Computed values

[LDA] TaIr [P4/mmm] (remark: without LO-TO splitting): highest zone-center phonon frequency = 187 cm⁻¹
[PBEsol] TaAl [Cmcm] (remark: without LO-TO splitting): highest zone-center phonon frequency = 404 cm⁻¹
[PET-OMAD-S (machine-learned potential)] intermetallic BaMg3La2 [P4/mmm, #123], -1.5% uniaxial strain along [110] (remark: without LO-TO splitting): highest zone-center phonon frequency = 195 cm⁻¹
[PET-OMAD-S (machine-learned potential)] Sc2Se3 (scandium(III) selenide) [R-3, #148] (remark: without LO-TO splitting): highest zone-center phonon frequency = 310 cm⁻¹
[PBEsol] In3SbTe2 (IST) [Immm, #71], at 1 GPa (remark: without LO-TO splitting): highest zone-center phonon frequency = 134 cm⁻¹
[PBEsol] intermetallic TiRhCo2 [I4/mmm, #139], at 4.5 GPa (remark: without LO-TO splitting): highest zone-center phonon frequency = 270 cm⁻¹
[PBEsol] CuInSn [F-43m] (remark: without LO-TO splitting): highest zone-center phonon frequency = 148 cm⁻¹
[HSE06] NiO2F [C2221, #20] (remark: without LO-TO splitting): highest zone-center phonon frequency = 1180 cm⁻¹
[PBEsol] barium copper gallium germanide (BaCuGaGe2) [I-4m2, #119] (remark: without LO-TO splitting): highest zone-center phonon frequency = 203 cm⁻¹
[PET-OMat-S+D3(BJ) (machine-learned potential)] yttrium scandium indium nitride (YScIn2N4) [I4/mmm, #139], at 16 GPa (remark: without LO-TO splitting): highest zone-center phonon frequency = 564 cm⁻¹
[optPBE-vdW] intermetallic InSn [P4/mmm, #123], +2% uniaxial strain along [100], other dimensions held (remark: without LO-TO splitting): highest zone-center phonon frequency = 79 cm⁻¹
[HSE06] intermetallic RuNiGaMg [Pmmm, #47] (remark: without LO-TO splitting): highest zone-center phonon frequency = 371 cm⁻¹